DFT results

r2SCAN gives CdTlBO3 (space group P2_13) a mean electron mass of 2.19 m_e. r2SCAN+rVV10 gives cubic perovskite MnTlCl3 a mean electron mass of 1.25 m_e. r2SCAN predicts that Ga2AsSeCl (space group Pmn21) has a mean electron mass of 0.23 m_e. r2SCAN gives alpha-HfNI a mean electron mass of 0.46 m_e. r2SCAN+rVV10 predicts that spinel MgLu2Se4 has a mean electron mass of 0.40 m_e. r2SCAN predicts that MoMgTe2Br2 (space group P3m1) has a mean electron mass of 0.79 m_e. r2SCAN+rVV10 predicts that Zn2P2Se6 (space group R-3) has a mean electron mass of 0.21 m_e. r2SCAN predicts that CdOHBr (space group Pnma) has a mean electron mass of 0.30 m_e. r2SCAN+rVV10 predicts that ScRhTe (space group F-43m) has a mean electron mass of 0.45 m_e. r2SCAN+rVV10 gives PtGeSe (space group R3) a mean electron mass of 0.31 m_e. r2SCAN+rVV10 predicts that In2TeSe2 (space group I4_1md) has a mean electron mass of 0.21 m_e. r2SCAN+rVV10 predicts that SnLi3Sb3Te7 (space group R3) has a mean electron mass of 0.19 m_e.